First-principles data

crystal	case	theory	remark	E_a from the adsorbed reactant [eV]
loss of one Cl from adsorbed Mo((CH3)3CN)2Cl2 to give adsorbed Mo((CH3)3CN)2Cl and an adsorbed Cl atom on Mo(110) carrying 11.4 Si per nm²	slab area 1.75 × 10⁻¹⁴ cm² per cell	rev-vdW-DF2	this method missed its lab check on clean surfaces' barriers; the surface itself rearranges; an adsorbed state may be short-lived	0.30
reaction Ir(hfac)(CO)* → Ir(hfac)* + CO* on Ir(100)	hfac: hexafluoroacetylacetonate	RPBE//rev-vdW-DF2	a bond is so stretched that an adsorbate may be little more than its pieces; the barrier may be far too high, as the path may not begin at the reactant's lowest pose	0.43
reaction Rh(C2H4)2(acac)* → Rh(C2H4)(acac)* + C2H4* on Rh(111) precovered with 23.5 B per nm²	1.57 nm² cell, acac: acetylacetonate	RPBE//rev-vdW-DF2	an adsorbed state may be short-lived; the layer has a lower arrangement that the search missed; the surface itself rearranges; the search may have missed a lower arrangement of the layer; the reactant is unbound in this method, so this means little	0.06
RuCl2(CO)3* → RuCl(CO)3* + Cl* on Ru(0001) precovered with 3.9 CH3/nm²	slab area 1.02 × 10⁻¹⁴ cm² per cell	RPBE//rev-vdW-DF2	it may split as it lands	0.16